Within ωB97M(2) with measured sublimation enthalpies, the reaction MoH2Cp2(g) + 2 NH3(g) → Mo(s) + 4 C2H4(g) + 2 HCN(g) (remark: the same calculation in ωB97M-V missed its lab check) is found to have an enthalpy of reaction at 298 K of 3.44 eV.

the reaction Ru(acac)3(g) + 2 AlH3(N(CH3)3)(g) → Ru(s) + 2 AlH2(acac)(g) + Hacac(g) + 2 N(CH3)3(g) + 1/2 H2(g) (Hacac: acetylacetone (enol), acac: acetylacetonate) was studied in ωB97M-V with measured sublimation enthalpies (remark: this method missed its lab check), where its enthalpy of reaction at 298 K equals -3.61 eV.